Calculations on ScSn2 (I4_1/amd, no. 141) with r²SCAN yield a Drude plasma frequency of 4.3 eV, a r.m.s. band velocity at the Fermi level of 0.56 ×10⁶ m/s, a total density of states at EF (spin up + spin down) of 0.53 per eV per atom, an electron–phonon coupling constant λ of 0.52, a transport e-ph coupling strength (λtr) of 0.51 and a phonon energy at which the cumulative transport electron-phonon coupling reaches half its total of 14 meV.

Calculations on AlBa3GaGe2 (Imm2, no. 44) with r²SCAN yield a Drude plasma frequency in the a direction of 2.9 eV, a Drude plasma frequency along b of 2.1 eV and a plasma frequency ωp along c of 0.67 eV.

Calculations on C2TaZr (R-3m, no. 166) with PBEsol + spin-orbit coupling yield a Drude plasma frequency of 6.0 eV, a r.m.s. band velocity at the Fermi level of 0.76 ×10⁶ m/s, a logarithmic average phonon frequency ω_log of 33 meV, a coupling-weighted RMS phonon energy of 48 meV, a λ⟨ω²⟩ of 1200 meV² and a median phonon energy weighted by α²F(ω)/ω of 27 meV.

With PBEsol + spin-orbit coupling, we obtain for Te3Y4Zn (Cmmm, no. 65) a Drude plasma frequency of 2.5 eV, a r.m.s. band velocity at the Fermi level of 0.42 ×10⁶ m/s, a total density of states at EF (spin up + spin down) of 0.38 per eV per atom, an electron–phonon coupling constant λ of 0.22, a transport e-ph coupling strength (λtr) of 0.23 and a phonon energy at which the cumulative transport electron-phonon coupling reaches half its total of 14 meV.

With GGA-PBEsol, we obtain for Fe5Pt (Cmmm, no. 65) an ωp for majority-spin electrons of 4.6 eV, a N(EF) for majority spin of 0.19 per eV per atom, a majority-spin electron–phonon coupling constant λ of 0.089, a λtr (majority spin) of 0.085, a ħω_p (minority spin) of 3.3 eV and a density of states at the Fermi energy in the minority spin channel of 0.46 per eV per atom.

Calculations on InPtTh (P-62m, no. 189) with PBEsol + spin-orbit coupling yield a Drude plasma frequency of 2.6 eV, a r.m.s. band velocity at the Fermi level of 0.35 ×10⁶ m/s, a total density of states at EF (spin up + spin down) of 0.51 per eV per atom, an electron–phonon coupling constant λ of 0.38, a transport e-ph coupling strength (λtr) of 0.40 and a phonon energy at which the cumulative transport electron-phonon coupling reaches half its total of 9.3 meV.

With r²SCAN, we obtain for CuTe2Zr6 (P-62m, no. 189) a Drude plasma frequency of 2.2 eV, a r.m.s. band velocity at the Fermi level of 0.26 ×10⁶ m/s, a total density of states at EF (spin up + spin down) of 0.56 per eV per atom, an electron–phonon coupling constant λ of 0.29, a transport e-ph coupling strength (λtr) of 0.32 and a phonon energy at which the cumulative transport electron-phonon coupling reaches half its total of 19 meV.

Calculations on Al2CaGa2 (I4/mmm, no. 139) with r²SCAN yield a Drude plasma frequency in the a direction of 5.2 eV and a plasma frequency ωp along c of 3.2 eV.

Calculations on orthorhombic CW2 with PBEsol + spin-orbit coupling yield a Drude plasma frequency in the a direction of 4.6 eV, a Drude plasma frequency along b of 3.7 eV and a plasma frequency ωp along c of 4.5 eV.

With r²SCAN, we obtain for In3Ni2 (P-3m1, no. 164) a Drude plasma frequency in the a direction of 5.5 eV and a plasma frequency ωp along c of 4.3 eV.

Calculations on Al4LaRhSi2 (P4/mmm, no. 123) with r²SCAN yield a Drude plasma frequency of 3.8 eV, a r.m.s. band velocity at the Fermi level of 0.57 ×10⁶ m/s, a total density of states at EF (spin up + spin down) of 0.31 per eV per atom, an electron–phonon coupling constant λ of 0.45, a transport e-ph coupling strength (λtr) of 0.46 and a phonon energy at which the cumulative transport electron-phonon coupling reaches half its total of 19 meV.

Calculations on LaRh2Sn2 (P4/nmm, no. 129) with r²SCAN yield a Drude plasma frequency in the a direction of 4.5 eV and a plasma frequency ωp along c of 2.5 eV.

Calculations on Zr2CN (R-3m) with r²SCAN yield a Drude plasma frequency in the a direction of 6.6 eV and a plasma frequency ωp along c of 6.4 eV.

With r²SCAN, we obtain for Ca3Ni7Zn2 (R-3m, no. 166) a Drude plasma frequency of 2.7 eV, a r.m.s. band velocity at the Fermi level of 0.24 ×10⁶ m/s, a total density of states at EF (spin up + spin down) of 0.74 per eV per atom, an electron–phonon coupling constant λ of 0.23, a transport e-ph coupling strength (λtr) of 0.23 and a phonon energy at which the cumulative transport electron-phonon coupling reaches half its total of 19 meV.

Calculations on TiP-type HfP (P63/mmc) with r²SCAN yield a Drude plasma frequency of 3.3 eV, a r.m.s. band velocity at the Fermi level of 0.52 ×10⁶ m/s, a logarithmic average phonon frequency ω_log of 16 meV, a coupling-weighted RMS phonon energy of 24 meV, a λ⟨ω²⟩ of 150 meV² and a median phonon energy weighted by α²F(ω)/ω of 14 meV.

With r²SCAN, we obtain for L21 GeNi2Zn a Drude plasma frequency of 7.0 eV, a r.m.s. band velocity at the Fermi level of 0.71 ×10⁶ m/s, a total density of states at EF (spin up + spin down) of 0.44 per eV per atom, an electron–phonon coupling constant λ of 0.61, a transport e-ph coupling strength (λtr) of 0.75 and a phonon energy at which the cumulative transport electron-phonon coupling reaches half its total of 9.9 meV.